Relaxed structures from a DFT study of these cases:
- the Ti-C pair (Ti on Al's site and interstitial C) in RuAl (Pm-3m); CsCl type structure, 108-site supercell
- Ti on Al's site in RuAl (Pm-3m); CsCl type structure, 108-site supercell
- interstitial C in RuAl (Pm-3m); CsCl type structure, 108-site supercell

They can include metastable forms, forms that only their symmetry keeps from distorting, and reference structures, such as a clean host or a free molecule. Many lattices were held, and may come from another functional. Learned potentials proposed many of the starting structures, and made any amorphous part.

A supercell with Ti in place of Al (53 Al, 54 Ru and 1 Ti atoms), relaxed in r2SCAN:
108
Lattice="8.9484 0 8.9484 0 8.9484 8.9484 -8.9484 0 8.9484" pbc="T T T"
Ru -2.984 0.001 2.984
Al -1.485 1.491 4.468
Al 1.491 1.491 4.473
Ru -0.001 0.001 5.966
Ru 2.985 0.002 5.967
Ru 5.964 0.002 5.967
Ru -0.001 2.982 5.966
Ru 2.985 2.981 5.967
Ti -4.474 1.491 7.457
Al -1.494 1.491 7.457
Al 1.488 1.491 7.457
Al 4.474 1.491 7.457
Al -1.485 4.481 7.457
Al 1.491 4.475 7.457
Ru -8.947 0.001 8.948
Ru -0.001 0.001 8.948
Ru 2.985 0.002 8.947
Ru 5.964 0.002 8.947
Ru -0.001 2.982 8.948
Ru 2.985 2.981 8.947
Ru 5.964 2.981 8.947
Ru -2.984 5.964 8.948
Ru -2.968 2.997 8.963
Ru 0 5.966 8.95
Al -7.464 1.491 10.446
Al -4.474 1.491 10.437
Al -1.485 1.491 10.446
Al 1.491 1.491 10.441
Al 4.474 1.491 10.443
Al 7.458 1.491 10.441
Al -4.474 4.481 10.446
Al -1.483 4.483 10.449
Al 1.494 4.472 10.437
Al 4.474 4.475 10.441
Al 1.483 7.448 10.449
Al -1.494 7.46 10.437
Ru -5.965 0.001 11.93
Ru -2.984 0.001 11.93
Ru 2.984 0.001 11.933
Ru -5.965 2.982 11.93
Ru -2.984 2.982 11.93
Ru 0 2.985 11.931
Ru 2.984 2.982 11.933
Ru 5.965 2.982 11.933
Ru -2.981 5.966 11.931
Ru 0 5.966 11.931
Ru 2.981 5.966 11.931
Ru 0 8.946 11.931
Al -4.474 1.491 13.419
Al -1.491 1.491 13.422
Al 1.485 1.491 13.416
Al 4.474 1.491 13.425
Al -7.454 4.472 13.425
Al -4.474 4.475 13.422
Al -1.494 4.472 13.425
Al 1.483 4.483 13.414
Al 4.474 4.481 13.416
Al 7.466 4.483 13.414
Al -1.483 7.448 13.414
Al -4.474 7.45 13.416
Al 1.494 7.46 13.425
Al 4.474 7.456 13.422
Ru 0.001 0.001 14.915
Ru -2.985 2.981 14.916
Ru 0.001 2.982 14.915
Ru 2.968 2.997 14.899
Ru 5.98 2.997 14.899
Ru -5.965 5.967 14.915
Ru -2.984 5.967 14.915
Ru 0 5.966 14.912
Ru 2.984 5.964 14.915
Ru 5.965 5.964 14.915
Ru -2.968 8.934 14.899
Al -1.488 1.491 16.405
Al 1.494 1.491 16.405
Al -4.474 4.478 16.405
Al -1.491 4.475 16.405
Al 1.485 4.481 16.405
Al 4.474 4.471 16.405
Al -7.464 7.45 16.405
Al -4.474 7.46 16.405
Al -1.485 7.45 16.405
Al 1.491 7.456 16.405
Al 4.474 7.454 16.405
Al 7.458 7.456 16.405
Ru 0.001 2.982 17.896
Ru 2.968 2.997 17.911
Ru -5.965 5.967 17.896
Ru -2.984 5.967 17.896
Ru 0 5.966 17.899
Ru 2.984 5.964 17.896
Ru -5.98 8.934 17.911
Ru -2.968 8.934 17.911
Al -1.494 4.472 19.386
Al 1.483 4.483 19.397
Al -1.483 7.448 19.397
Al -4.474 7.45 19.395
Al 1.494 7.46 19.386
Al 4.474 7.456 19.389
Ru 0 2.985 20.88
Ru -2.981 5.966 20.88
Ru 0 5.966 20.88
Ru 2.981 5.966 20.88
Ru 0 8.946 20.88
Al 1.483 7.448 22.362
Al -1.494 7.46 22.374
Ru 2.968 8.934 23.848
Ru 0 5.966 23.86

A supercell with Ti in place of Ru (54 Al, 53 Ru and 1 Ti atoms), relaxed in r2SCAN:
108
Lattice="8.9484 0 8.9484 0 8.9484 8.9484 -8.9484 0 8.9484" pbc="T T T"
Ru -0.007 0 0.007
Ru -2.976 0 2.976
Ru 0.006 0 2.989
Ru 0.006 2.977 2.989
Al -1.5 1.485 4.481
Al 1.497 1.486 4.479
Ti -5.966 0 5.966
Ru -3.104 0 5.966
Ru -0.002 0 5.966
Ru 2.983 0 5.966
Ru -2.976 2.99 5.966
Ru 0.006 2.976 5.966
Ru -0.007 5.959 5.966
Al -1.491 4.474 7.447
Al -1.5 1.485 7.451
Al 1.497 1.486 7.452
Al 4.469 1.486 7.452
Al -4.39 1.576 7.541
Al 1.498 4.483 7.451
Ru -5.966 0 8.827
Ru 0.006 0 8.942
Ru 5.959 0 8.942
Ru 0.006 2.977 8.942
Ru 2.983 2.976 8.942
Ru 5.96 2.977 8.942
Ru -2.976 0 8.955
Ru 2.983 0 8.951
Ru -5.966 2.99 8.955
Ru -2.957 3.008 8.974
Ru -0.025 5.94 8.974
Ru 2.983 5.959 8.955
Al -7.451 1.485 10.431
Al -4.481 1.485 10.431
Al -1.491 1.481 10.44
Al 1.498 1.485 10.449
Al 4.468 1.485 10.449
Al 7.457 1.481 10.44
Al -4.484 4.474 10.44
Al -1.491 4.474 10.44
Al 1.501 4.474 10.44
Al 4.464 4.474 10.44
Al -1.491 7.467 10.44
Al 1.498 7.463 10.431
Ru -5.966 0 11.929
Ru -2.989 0 11.938
Ru -0.007 0 11.924
Ru -5.966 2.976 11.938
Ru -2.989 2.977 11.937
Ru -0.025 3.008 11.906
Ru 2.983 2.99 11.924
Ru 5.991 3.008 11.906
Ru -2.957 5.94 11.906
Ru -5.966 5.959 11.924
Ru 0.006 5.972 11.937
Ru 2.983 5.972 11.938
Ru 5.96 5.972 11.937
Ru 2.983 0 12.053
Al 1.407 1.576 13.338
Al 4.558 1.576 13.338
Al -4.39 7.373 13.338
Al -4.479 1.486 13.428
Al -1.483 1.485 13.429
Al -7.451 4.483 13.429
Al -4.481 4.483 13.429
Al -1.491 4.474 13.433
Al 1.498 4.465 13.429
Al 4.468 4.465 13.429
Al 7.457 4.474 13.433
Al -1.5 7.463 13.429
Al 1.497 7.462 13.428
Al 4.469 7.462 13.428
Ru -2.98 0 14.914
Ru 0.122 0 14.914
Ru 2.983 2.861 14.914
Ru -5.966 2.985 14.914
Ru -2.989 2.976 14.914
Ru -0.007 2.99 14.914
Ru -2.976 5.959 14.914
Ru 0.006 5.972 14.914
Ru 2.983 5.963 14.914
Ru 5.959 5.972 14.914
Ru -5.966 6.087 14.914
Al -1.483 1.485 16.399
Al -4.481 4.483 16.399
Al -1.491 4.474 16.395
Al 1.498 4.465 16.399
Al 4.468 4.465 16.399
Al -1.5 7.463 16.399
Al 1.497 7.462 16.4
Al 4.469 7.462 16.4
Al 7.466 7.463 16.399
Al 1.407 1.576 16.49
Al -7.541 7.373 16.49
Al -4.39 7.373 16.49
Ru -0.025 3.008 17.922
Ru -2.957 5.94 17.922
Ru 0.006 5.972 17.891
Ru 2.983 5.972 17.89
Ru 5.96 5.972 17.891
Al -1.491 4.474 19.388
Al 1.501 4.474 19.388
Al -4.481 7.463 19.379
Al -1.491 7.467 19.388
Al 1.498 7.463 19.397
Al 4.468 7.463 19.397
Ru -0.025 5.94 20.854
Al 1.407 7.373 22.287
Al -1.483 7.463 22.377

A supercell with Ti in place of Al and interstitial C (53 Al, 1 C, 54 Ru and 1 Ti atoms), relaxed in r2SCAN:
109
Lattice="8.9484 0 8.9484 0 8.9484 8.9484 -8.9484 0 8.9484" pbc="T T T"
Al -1.486 1.491 4.437
Al 1.48 1.491 4.488
Ru -3.033 0.05 5.956
Ru -0.035 0.004 5.967
Ru 2.982 -0.001 5.972
Ru 5.966 -0.001 5.972
Ru -0.035 2.979 5.967
Ru 2.982 2.984 5.972
Ru 0 5.966 5.969
Al 1.489 4.476 7.442
Al -1.489 1.491 7.483
Al 1.479 1.491 7.451
Al 4.474 1.491 7.462
Al -1.487 4.478 7.455
Ti -4.474 1.491 7.927
Ru -0.008 2.986 8.947
Ru 2.973 2.993 8.932
Ru -2.98 5.958 8.947
Ru 0 5.966 8.934
Ru -2.938 3.027 9.032
Al 1.475 1.491 10.421
Al 4.474 1.491 10.363
Al 7.473 1.491 10.421
Al 1.47 4.496 10.417
Al 4.474 4.491 10.421
Al -1.47 7.435 10.417
Al -7.483 1.491 10.479
Al -1.465 1.491 10.479
Al -4.474 4.501 10.479
Al -1.456 4.509 10.473
Al 1.456 7.422 10.473
Al -4.474 1.491 10.586
Ru 0.003 2.99 11.938
Ru 2.944 3.021 11.873
Ru 6.004 3.021 11.873
Ru 8.946 2.99 11.938
Ru -2.975 5.968 11.938
Ru 2.975 5.963 11.938
Ru 5.973 5.963 11.938
Ru -2.944 8.91 11.873
Ru -0.003 8.941 11.938
Ru -5.982 2.999 11.957
Ru -2.967 2.999 11.957
Ru 0 5.966 11.954
Ru 2.967 8.932 11.957
Al 4.474 1.491 12.98
Al -4.474 1.491 13.431
Al -1.48 1.491 13.437
Al 1.486 1.491 13.385
Al -4.474 4.486 13.437
Al 1.487 4.479 13.422
Al 4.474 4.479 13.385
Al 7.462 4.479 13.422
Al 4.474 7.445 13.437
Al -4.474 7.452 13.385
Al -1.487 7.452 13.422
Al -7.459 4.477 13.451
Al -1.489 4.477 13.451
Al 1.489 7.455 13.451
Ru 0.035 0.004 14.916
Ru 3.033 0.05 14.904
C 4.474 1.491 14.894
Ru 3.033 2.933 14.904
Ru 5.916 2.933 14.904
Ru -2.982 2.984 14.92
Ru 0.035 2.979 14.916
Ru 2.987 5.931 14.916
Ru 5.962 5.931 14.916
Ru -5.962 6 14.916
Ru -2.987 6 14.916
Ru 0 5.966 14.917
Al -1.479 1.491 16.399
Al 1.489 1.491 16.432
Al -4.474 4.487 16.399
Al -1.489 4.476 16.39
Al 1.487 4.478 16.403
Al 4.474 4.476 16.432
Al 4.474 7.444 16.399
Al -7.461 7.453 16.403
Al -4.474 7.455 16.432
Al -1.487 7.453 16.403
Al 1.489 7.455 16.39
Al 7.459 7.455 16.39
Ru -2.973 2.993 17.881
Ru 0.008 2.986 17.895
Ru -5.968 5.973 17.895
Ru -2.98 5.973 17.895
Ru 0 5.966 17.882
Ru 2.98 5.958 17.895
Ru -8.941 8.946 17.895
Ru -0.008 8.946 17.895
Ru 2.973 8.938 17.881
Ru 5.976 8.938 17.881
Ru 2.938 3.027 17.98
Ru -6.01 8.904 17.98
Ru -2.938 8.904 17.98
Al -1.47 4.496 19.366
Al 1.456 4.509 19.421
Al -4.474 7.431 19.427
Al -1.456 7.422 19.421
Al 1.47 7.435 19.366
Al 4.474 7.441 19.369
Ru 2.944 8.91 20.822
Ru 0 5.966 20.903
Ru 2.975 5.968 20.887
Ru -2.967 8.932 20.906
Ru 0.003 8.941 20.887
Al -1.489 7.455 22.399
Al 1.487 7.452 22.37

A supercell with Ti in place of Al and interstitial C (53 Al, 1 C, 54 Ru and 1 Ti atoms), relaxed in r2SCAN:
109
Lattice="8.9484 0 8.9484 0 8.9484 8.9484 -8.9484 0 8.9484" pbc="T T T"
Ru 2.981 -0.001 2.98
Al -1.482 1.527 4.469
Al 1.481 1.483 4.473
Ru -0.036 -0.001 5.958
Ru 2.984 0.003 5.967
Ru 5.964 0.003 5.967
Ru -2.938 3.047 5.989
Ru -0.002 2.98 5.971
Ru 2.976 2.962 5.977
Ru -0.001 5.967 5.968
Ti -4.474 1.532 7.49
Al -1.492 1.49 7.456
Al 1.486 1.47 7.459
Al 4.474 1.482 7.47
Al -1.465 4.499 7.477
Al 1.469 4.456 7.477
Ru -8.946 0.001 8.948
Ru -0.002 0.001 8.948
Ru -0.004 2.968 8.946
Ru 2.978 2.981 8.946
Ru -2.978 5.965 8.946
Ru 0 5.981 8.948
Ru 2.979 5.97 8.948
Ru 2.988 0.001 8.983
Ru 5.96 0.001 8.983
Ru -2.965 2.994 8.964
Al -7.468 1.472 10.447
Al -4.474 1.481 10.435
Al -1.481 1.472 10.447
Al 1.487 1.494 10.436
Al 4.474 1.531 10.434
Al 7.462 1.494 10.436
Al -4.474 4.464 10.435
Al -1.459 4.467 10.429
Al 1.471 4.492 10.415
Al 4.474 4.492 10.427
Al -1.491 7.457 10.434
Al 1.477 7.467 10.448
Ru -2.981 -0.001 11.929
Ru -5.975 2.965 11.92
Ru -2.973 2.965 11.92
Ru 0 2.983 11.927
Ru 2.944 3.037 11.892
Ru 6.004 3.037 11.892
Ru -2.945 5.914 11.895
Ru 0 5.968 11.928
Ru 2.972 5.984 11.922
Ru -0.036 8.947 11.938
Ru 3.044 0.003 11.989
Ru 5.905 0.003 11.989
C 4.474 -0.001 13.418
Al -4.474 1.49 13.418
Al -1.481 1.483 13.422
Al 1.482 1.527 13.417
Al 4.474 1.926 13.417
Al -4.474 4.398 13.423
Al -7.466 4.454 13.426
Al -1.482 4.454 13.426
Al 1.472 4.499 13.415
Al 7.477 4.499 13.415
Al 4.474 4.555 13.414
Al -4.474 7.022 13.423
Al -1.481 7.414 13.416
Al 1.485 7.468 13.426
Al 4.474 7.459 13.421
Ru -3.031 8.935 14.845
Ru 0.036 -0.001 14.906
Ru -2.976 2.962 14.925
Ru 0.002 2.98 14.92
Ru 2.938 3.047 14.937
Ru 0.001 5.967 14.917
Ru 2.976 5.982 14.923
Ru 5.973 5.982 14.923
Ru -6.003 5.914 14.953
Ru -2.946 5.914 14.953
Al -1.486 1.47 16.407
Al 1.492 1.49 16.405
Al -4.474 4.459 16.417
Al -1.469 4.456 16.426
Al 1.465 4.499 16.425
Al 4.474 4.493 16.418
Al -4.474 7.429 16.413
Al -7.465 7.452 16.405
Al -1.483 7.452 16.405
Al 1.489 7.478 16.406
Al 4.474 7.466 16.416
Al 7.459 7.478 16.406
Ru -2.978 2.981 17.894
Ru 0.004 2.968 17.895
Ru 2.965 2.994 17.912
Ru -2.979 5.97 17.896
Ru 0 5.981 17.897
Ru 2.978 5.965 17.894
Ru -5.976 8.934 17.884
Ru -2.973 8.934 17.884
Al -1.471 4.492 19.363
Al 1.459 4.467 19.377
Al 4.474 7.42 19.382
Al -4.474 7.46 19.386
Al -1.477 7.467 19.396
Al 1.491 7.457 19.383
Ru 2.945 5.914 20.843
Ru 0 2.983 20.876
Ru -2.972 5.984 20.87
Ru 0 5.968 20.876
Ru 0.036 8.947 20.887
Al 1.481 7.414 22.364
Al -1.485 7.468 22.374
Ru 3.031 8.935 23.793

A supercell with Ti in place of Al and interstitial C (53 Al, 1 C, 54 Ru and 1 Ti atoms), relaxed in r2SCAN:
109
Lattice="8.9484 0 8.9484 0 8.9484 8.9484 -8.9484 0 8.9484" pbc="T T T"
Ru -0.037 2.948 3.035
Al -1.505 1.47 4.485
Al 1.491 1.48 4.491
Ru -0.007 0.002 5.967
Ru 2.989 0.002 5.968
Ru 5.965 0 5.981
Ru -0.011 2.973 5.984
Ru 2.994 2.972 5.987
Ti -4.459 1.476 7.446
Al -1.493 1.489 7.476
Al 1.489 1.481 7.467
Al 4.478 1.488 7.478
Al -1.494 4.481 7.466
Al 1.49 4.476 7.458
Ru 5.966 0 8.948
Ru -0.003 2.981 8.948
Ru 2.985 2.981 8.945
Ru -5.983 0.019 8.961
Ru -3.002 3 8.961
Ru -0.001 5.966 8.951
Al -4.471 1.489 10.437
Al -1.486 1.489 10.428
Al 1.491 1.482 10.431
Al 4.477 1.489 10.42
Al 7.455 1.489 10.442
Al -1.493 4.482 10.439
Al 1.495 4.471 10.435
Al 4.484 4.474 10.431
Al -1.496 7.462 10.418
Al 1.484 7.459 10.439
Al -7.463 1.488 10.481
Al -4.47 4.48 10.481
Ru -5.959 0 11.928
Ru -2.984 0.001 11.916
Ru -0.005 0 11.931
Ru 2.988 0.003 11.932
Ru 5.964 0.001 11.919
Ru -2.983 2.977 11.928
Ru -0.009 2.976 11.913
Ru 2.993 2.973 11.915
Ru 5.963 2.977 11.932
Ru -2.981 5.969 11.928
Ru -0.008 5.974 11.913
Ru 2.99 5.974 11.913
Ru -0.003 8.946 11.928
Ru -5.928 2.945 11.984
Ru -5.931 6.003 11.984
Al 1.483 4.482 13.342
Al -4.454 1.471 13.44
Al -1.511 1.471 13.404
Al 1.484 1.479 13.4
Al 4.495 1.471 13.408
Al -4.462 4.475 13.439
Al -1.507 4.472 13.408
Al 4.487 4.482 13.4
Al 7.453 4.484 13.431
Al -4.453 7.471 13.433
Al -1.503 7.469 13.39
Al 1.494 7.472 13.408
Al 4.495 7.477 13.404
Al -7.454 4.471 13.501
Ru 3.005 2.961 14.844
Ru -0.003 0 14.918
Ru -0.036 2.946 14.862
Ru -2.985 2.976 14.916
Ru 5.981 2.992 14.901
Ru -5.956 5.976 14.932
Ru -2.985 5.972 14.915
Ru -0.039 6.005 14.859
Ru 3.019 6.002 14.862
Ru 5.965 5.969 14.918
Ru 8.939 5.975 14.93
Ru -2.968 8.933 14.913
Al 1.485 4.481 15.974
Al -1.493 1.49 16.405
Al 1.496 1.489 16.371
Al -4.464 4.476 16.415
Al -1.499 4.476 16.368
Al 4.477 4.47 16.371
Al -7.464 7.46 16.414
Al -4.472 7.459 16.425
Al -1.488 7.454 16.403
Al 1.49 7.465 16.368
Al 4.475 7.458 16.405
Al 7.456 7.458 16.425
Ru 0.008 0.036 17.896
Ru -2.948 2.988 17.896
Ru 0.06 3.048 17.898
Ru 2.92 3.046 17.916
C 1.478 4.487 17.897
Ru 0.053 5.912 17.898
Ru 2.918 5.906 17.898
Ru -5.964 5.969 17.896
Ru -2.949 5.963 17.897
Ru 5.93 5.958 17.896
Ru -2.967 8.933 17.91
Ru 0.003 8.915 17.897
Ru 2.978 8.914 17.896
Al -1.502 4.472 19.424
Al -4.472 7.452 19.376
Al -1.487 7.452 19.402
Al 1.493 7.467 19.424
Al 4.477 7.459 19.39
Al 1.491 4.475 19.823
Ru -2.983 5.971 20.879
Ru -0.036 6.002 20.93
Al -1.514 7.479 22.392
Al 1.481 7.461 22.38
Ru 2.973 8.933 23.85
